First-principles data

| formula | space group | system | theory | remark | result |
|---|---|---|---|---|---|
| a-Si3N4 with 4.3 NH2/nm² and 4.3 NH/nm² | - | reaction BuNH2 → C4H10N* + H* (by N-H scission, opening one of the surface's Si-N bonds; BuNH2 = butylamine), 1.16 nm² cell, gas at 10 Pa | transition-state theory on ωB97M-V//r²SCAN+rVV10 | r2SCAN+rVV10 missed its lab check on sticking probabilities; its edge-sharing tetrahedra may be unusually reactive; one patch of a glass that a learned potential made; the slab has a lower form; with estimated vibrations | log10 of the forward rate constant from the adsorbed state (s⁻¹) at 250 °C -2.9 |
| methylated amorphous SiO2 (a model of SiOCH), with 2.8 Si-CH3 and 1.4 OH per nm² | - | reaction O-H* + Ru(chd)(CO)3 → O-Ru(CO)3(chd·H)* (Ru(chd)(CO)3 = tricarbonyl(1,3-cyclohexadiene)ruthenium) at a full inhibitor layer of (dimethylamino)trimethylsilane (bound by SiMe3(NMe2) + H* → SiC3H9* + C2H7N; 0.7 per nm²), 1.45 nm² cell, gas at 10 Pa | transition-state theory on rev-vdW-DF2//r²SCAN+rVV10 | not checked against measurements; from a constrained structure, not a true saddle; one patch of a glass that a learned potential made; the final products' energy is unknown; the slab may have a lower form; with estimated vibrations | log10(r_net / s⁻¹) per site at 150 °C, competing reactions neglected -43.5; log10(r_net / s⁻¹) per site at 250 °C, competing reactions neglected -35.7; log10(r_net / s⁻¹) per site at 350 °C, competing reactions neglected -30.4 |
| monoclinic P21/c HfO2 co-doped with La (3.12%) and Nb (3.12%) on the cation sublattice | - | stress-free, one quasi-random Hf30LaNbO64 cell | r2SCAN | not checked against measurements | calculated VBM–CBM gap (counting any defect levels) 3.4 eV |
| clean monoclinic HfO2(-111) | - | ordered monolayer of the sulfonic acid C18H38O3S (R-SO3H → RSO3* + H*, R = octadecyl, H* on a surface anion), 2.29 molecules per nm², 1 per cell | BEEF-vdW on rev-vdW-DF2 geometries | not checked against measurements | ΔE_rxn per molecule (vs uncoated surface + gas, negative if favourable) -3.86 eV |
| Pt | Fm-3m | Ag impurity on the (111) surface, unreconstructed, with the B step (close-packed, with a triangular microfacet), on the vicinal (332) surface with terraces 12.8 Å wide, one Ag per 8.3 Å of step, with Ag as an adatom on the terrace, in an fcc hollow | PBEsol | - | vertical distance above the unrelaxed terrace plane 2.13 Å; shortest Ag-Pt interatomic distance 2.68 Å |
| monoclinic Ga2O3 | - | gallium-site vacancy (V_{Ga}), on the Ga site with 4 O neighbours at a mean 1.84 Å, net spin 2 μB at charge -1 and 1 μB at charge -2, in a metastable form at charge -2 | DD-r²SCAN | one charge is never the lowest (negative U) | ΔQ (-1/-2) 2.54 amu^½ Å; ΔR_max between charge states -1 and -2 0.20 Å |
| α-GaN | - | antisite gallium on the nitrogen sublattice (Ga_{N}), charge +1, spin 3/2, about C3v symmetry, nucleus: Ga with 4 N at 1.96 to 1.97 Å, 3.27 Å from the atom with the most spin | r²SCAN on HSE06 geometries | - | nuclear quadrupole coupling constant (NQCC) of gallium-69 1.09 MHz; net unpaired spin inside the atomic Voronoi polyhedron 0.002 electrons |
| *SiCl(CH3)3 → *Si(CH3)3 + *Cl over Ni(111) | - | - | r²SCAN+rVV10//rev-vdW-DF2 | not checked against measurements | reaction energy E_rxn, non-interacting separate adsorbates -0.90 eV |
| Al adatom on Al-terminated D023 Al3Zr(001) | - | ideal cut, lowest-energy termination | r2SCAN | this method missed its lab check on pure metals' adatoms; this ideal face wouldn't be stable in equilibrium | migration barrier 0.49 eV; migration barrier counted from the lowest metastable state on its path 0.23 eV |
| Sr2HfO4 member of the Ruddlesden-Popper homologous series | - | (001) film at 0% biaxial strain, space group P42/ncm | DD-PBE0 on r²SCAN+rVV10 geometries | not checked against measurements | calculated VBM–CBM gap 6.1 eV |
| pair of neutral F and Ge atoms in vacuum | - | lowest electronic state found, classical scattering by the repulsive part of the potential, by centre-of-mass energy | scalar-relativistic MP2 | not checked against measurements | cross section for momentum transfer at an energy of 100 eV 2.52 Å²; cross section for momentum transfer at an energy of 300 eV 1.51 Å²; cross section for momentum transfer at an energy of 1000 eV 0.711 Å²; cross section for momentum transfer at an energy of 3000 eV 0.322 Å² |
| melt-quenched amorphous InGaZnO4 (quench rate 3 K/ps) | - | O atom (bonded to 2 In and 1 Ga; 1.84 Å from the defect) at an O vacancy holding two H (charge +2; as one H on metal and a hydroxyl; the missing O was bonded to 3 Ga; nearest metals Ga at 1.6 Å, Ga at 2.1 Å, Ga at 2.7 Å, Ga at 2.9 Å and In at 3.4 Å) | HSE06 on r²SCAN geometries | such values missed their lab check; a learned potential made the glass; includes a lasting rearrangement of the glass | ¹⁷O QCC (C_Q) -5.45 MHz |
| the gas-phase dissociative ionization e⁻ + InBr3(OMe2) → InBr3⁺ + Me2O + 2 e⁻ | - | - | PBE0-D3(BJ)//ωB97X-D3(BJ) | not checked against measurements | thermodynamic threshold energy at 0 K 10.91 eV |
| Co grown pseudomorphically on Au(111) | - | 3 monolayers | r²SCAN+rVV10 | - | work function, φ 4.13 eV; minimum first-layer–substrate Au distance 2.67 Å; Bader charge q per atom, first atomic layer 0.25 e; magnitude of the Hirshfeld spin moment per top-layer atom 2.08 μB; d-band center of the top layer relative to the Fermi level -1.84 eV |
| *CH3CH2CH → *CH3CH2C + *H over Mo(110) | - | - | harmonic transition-state theory on optB88-vdW//rev-vdW-DF2 | the same calculation in rev-vdW-DF2 missed its lab check on barriers | log10 of the forward rate coefficient in s⁻¹ at 200 °C 12.0; log10 of the forward rate coefficient in s⁻¹ at 300 °C 12.3; log10 of the forward rate coefficient in s⁻¹ at 400 °C 12.4; log10 of the reverse rate coefficient in s⁻¹ per surface site at 300 °C, for unit coverages of the reacting species 4.7 |
| clean tungsten (110) surface | - | reaction Mo(cht)(CO)3 → C10H7MoO3* + H* (by C-H scission; Mo(cht)(CO)3 = tricarbonyl(cycloheptatriene)molybdenum) at a full inhibitor layer of bis(dimethylamino)dimethylsilane (bound by SiMe2(NMe2)2 → SiC4H12N* + C2H6N*; 1.3 per nm²), 1.48 nm² cell, gas at 10 Pa | transition-state theory on rev-vdW-DF2//r²SCAN+rVV10 | not checked against measurements; from a constrained structure, not a true saddle; the inhibitors move aside, over an unknown barrier; the top may be a constrained point on the way into the layer; with estimated vibrations | log10(r_net / s⁻¹) per site at 150 °C, competing reactions neglected -15.2; log10(r_net / s⁻¹) per site at 250 °C, competing reactions neglected -13.3; log10(r_net / s⁻¹) per site at 350 °C, competing reactions neglected -12.0 |
| atomic H adsorbed on Si-terminated tetragonal MoSi2(112) precovered with 14.5 Si per nm² | - | 1.24 nm² cell | rev-vdW-DF2 | the layer is metastable | net adsorbate charge (Bader partitioning of the electron density) -0.63 e; work-function difference between the surface with and without the adsorbate -0.01 eV; highest unscaled harmonic adsorbate frequency ω_max 2053 cm^-1 |
| free-standing (101) slab of polar orthorhombic (Pca21) Hf0.5Zr0.5O2 with 8 cation layers | - | polar axis c, Hf and Zr in alternate planes, with 3 × (O replaced by NH) on each face per 37 Å² cell | r²SCAN+rVV10 | not checked against measurements; it may have no barrier to the lower form; only metastable | ⟨d_bond⟩ in cation layer 7 from the P+ face 2.137 Å; ⟨d_bond⟩ in cation layer 8 from the P+ face 2.103 Å |
| BH3 adsorbed on H-terminated Si(100)-(2×1) with one H per dimer atom | - | coverage 0.85 per nm², intact | HSE06-D3//r²SCAN+rVV10 | not checked against measurements | adsorption energy relative to ½ B2H6 0.16 eV |
| Mo4F20(s) | - | molecular crystal, space group C2/m, 1 formula unit per primitive cell | r²SCAN+rVV10//rev-vdW-DF2 | the same calculation in rev-vdW-DF2 missed its lab check on differences between like compounds; melting and decomposition are ignored; the crystal's vibrations may need more k-points; a very soft mode may overstate the entropy and pressure | vapour pressure at -75 °C expressed as log₁₀(p/Pa) -16.5; vapour pressure at -25 °C expressed as log₁₀(p/Pa) -9.2; vapour pressure at 25 °C expressed as log₁₀(p/Pa) -4.4; solid–vapour equilibrium temperature at 1 Torr 413 K |
| La–Si co-doped polar o-phase Hf0.5Zr0.5O2 (Pca2_1) with La on 6.25% and Si on 3.12% of cation sites, compensated by vacancies on 1.56% of O sites | - | stress-free, one quasi-random Zr15Hf14La2SiO63 cell, uniform polarization reversal through the tetragonal structure | HSE06 on r²SCAN+rVV10 geometries | not checked against measurements; includes an atom's hop to another site | transition-state energy for polarization switching, relative to the initial polar state 33.3 meV per formula unit |
| ZnO | P6_3mc | 90° Shockley partial dislocation on the basal plane, Burgers vector 1/3⟨1-100⟩, line along ⟨11-20⟩, glide plane (0001), lowest core structure found, dipole array with cores 15 Å apart | r2SCAN | not checked against measurements | minimum Voronoi atomic volume deviation from the bulk value in the Zn dislocation core -3.0 %; maximum Voronoi volumetric strain of an atom at the Zn core, relative to bulk 15.7 % |
| aluminum-doped P6₃mc ZnO with 1.39% substitution on the zinc sublattice (5.9×10²⁰ dopant atoms/cm³) | - | periodic array of neutral dopants, at the undoped r2SCAN lattice, no spin-orbit coupling | r2SCAN | the same calculation in HSE06 missed its lab check | calculated Δ(EC − EV) on doping for the host-like band edges 0.000 eV |
| HfF4(100) with one added HfF4 unit | - | reaction Hf(CH3)* + F* + CH4(g) → Hf(CH3)2* + HF(g) at the added Hf atom (originally bonded to 6 F), 1.52 nm² cell | ωB97M-V//r²SCAN+rVV10 | not checked against measurements | ΔE of ligand uptake 2.37 eV |